The (100) surface of Zr2Rh2Ag [P4/mbm] (7.5 Å film) was studied in r2SCAN+SOC, where its electron work function equals 3.65 eV.

A neutral S vacancy in a sheet of HfTiSSe3 (36-atom cell) was studied in r2SCAN meta-GGA, where its electron work function equals 5.12 eV.

A substitutional As impurity at the Se site (site 1 of 5) in a sheet of Ga8Te3Se5 (x_As = 20%) was studied in r2SCAN meta-GGA (remark: doubtful), where its electron work function equals 5.46 eV.

Within BEEF-vdW, the (010) face of ScTiGe4 [No. 38] (9.3 Å thin film) is found to have an electron work function of 4.34 eV.